DFT results

With PBEsol, we obtain for a freestanding 2.94 nm (100) film of cobalt (Co) in Fm$\bar{3}$m, No. 225 (thickness of 17 atomic planes) (remark: a lower magnetic state may have been missed) a max. site magnetic moment of 1.81 Bohr magnetons, a lowest site magnetic moment (largest moment taken as positive) of 1.59 Bohr magnetons and a summed site magnetic moments Σm_i per 17-atom cell of 27.75 Bohr magnetons.

With rev-vdW-DF2, we obtain for Ni(Me-amd) adsorbed on Ni/Si-terminated NiSi(010) (axes b < a < c) (Me-amd: N,N'-dimethylacetamidinate) an adsorbate net charge from Bader charge analysis of -0.86 e, a ΔΦ (after minus before adsorption) at one adsorbate per 1.16 nm² of -1.34 eV and a maximum harmonic vibrational wavenumber of the adsorbate of 3062 1/cm.

Calculations on an O atom (bonded to 2 In and 2 Zn; to 3 In and 1 Zn without the defect; 3.83 Å from the defect) at an O vacancy holding one H (charge -1; as H on metal; the missing O was bonded to 2 In and 1 Zn; nearest metals Zn at 1.9 Å, In at 2.1 Å, In at 2.2 Å, Zn at 2.6 Å and Zn at 2.9 Å) in amorphous indium-zinc oxide (1:3 In:Zn) with HSE06 on r²SCAN geometries (remark: such values missed their lab check; a learned potential made the glass; it may ionize in a larger cell; metals trap two of the electrons, and in HSE06 such forms are almost never as stable as charge +1) yield an electric quadrupole coupling constant C_Q of the O-17 nucleus of 0.99 MHz.

With PBEsol ΔSCF on r²SCAN+rVV10 geometries, we obtain for a Cl atom (in AlCl2; bonded to Al; one of 2 alike) of the adsorbed product of the step N-H* + AlCl3 → N-AlCl2* + HCl on α-cristobalite SiO2(101) with 4.9 NH2 per nm² (coverage 0.61 per nm²) (remark: its lab check passed, but had no case like this; one of several forms of this termination; the surface is metastable, as it has a lower form; the product may have lower forms) a binding energy E$_{b}$ of the chlorine 2p3/2 level with respect to the vacuum level of the surface without adsorbates (calibrated to one measured line) of 203.39 eV.